Simulation summary

According to RPBE-D3(0) on r2SCAN+rVV10 geometries, one Br atom on free-standing graphene with a single C vacancy (remark: r2SCAN+rVV10 missed the one such barrier measured; partly strain, at r2SCAN+rVV10's lattice constant) has an ETS for crossing the sheet vs an adatom on the pristine sheet of 4.23 eV.

At the r2SCAN+rVV10 level, H2O2 on the bare copper (100) surface (coverage 0.99 per nm², intact) (remark: at best metastable, as a reacted form is lower in r2SCAN+rVV10) shows an adsorbate charge state from Bader charge analysis (net charge, electron gain negative) of -0.06 e and an adsorbate-induced work-function shift, Δφ of -0.52 eV.